Computed values

* orthorhombic MgPt₄NiPd₃ [Fmm2]: HSE06 hybrid DFT computed band gap 0.00 eV
* orthorhombic ScTa₆Nb₂ [Immm]: r2SCAN+D3(BJ)+SOC (remark: doubtful: it includes the strain energy of another functional's geometry) energy of mixing from ScNb8 and ScTa8 in the I4/mmm structure 4.966 meV/atom
* (010)-oriented orthorhombic SrCaAg₃ surface [Cmcm], 13.9 Å film: HSE06 hybrid DFT computed band gap 0.00 eV
* orthorhombic YSc₂InN₄ [Cmmm], Cd-on-In substitution, 1 in 6: DFT (PBEsol) substitution energy 1.73 eV